Simulation summary

orthorhombic SrBa (space group Pmmn)
functional: PBEsol
volume: 54.9 Å³ per atom

monoclinic Pd8Pt2NbTa (space group C2/m), uniaxially strained by +4.5% along [100]
functional: HSE06
volume: 15.4 Å³ per atom